First-principles data

Task: estimate the LAK on r2SCAN geometries result for an H atom (neighbours Zn at 1.78 Å (which has 4 O), Zn at 1.84 Å (4 O); nearest O at 2.36 and 2.58 Å) with the most spin in its sphere at an O vacancy holding two H (charge +1; as two H on metals; the missing O was bonded to 2 In, 1 Ga and 1 Zn; nearest metals Ga at 2.1 Å, In at 2.2 Å, Zn at 2.3 Å, In at 2.5 Å and Zn at 3.2 Å) in a-InGaZnO4 (remark: a learned potential made the glass; the structure isn't a minimum in HSE06; this form is never the stable one in HSE06).
Answer: net s spin on the atom (in its PAW sphere) 0.187 electrons